At the Boltzmann equation in the hybrid HSE06 level, monoclinic Lu2O2(O2) (P21/c) (temperature: 300) shows an average lattice thermal conductivity at 300 K (HSE06) of 11.9 W/m·K, a min. principal κL (300 K, BTE, HSE06) of 10.19 W/m·K, an anisotropy factor κ_lat(max)/κ_lat(min) at T = 300 K from the BTE with the HSE06 hybrid functional of 1.29, an avg. phonon linewidth/frequency (300 K, BTE, HSE06) of 1.75 % and a proportion of lattice thermal conductivity due to interband phonon tunnelling at 300 K (Boltzmann transport, HSE06) of 2.04 %.